With r2SCAN+U, we obtain for KFe4Pa3O12 (space group Amm2) (element: O) a principal component of the electric field gradient at the oxygen nucleus of -3.81 10²¹ V/m², an oxygen quadrupole asymmetry parameter of 0.12, a CQ(¹⁷O) of 2.36 MHz and a highest ¹⁷O nuclear quadrupole resonance frequency of 0.7 MHz.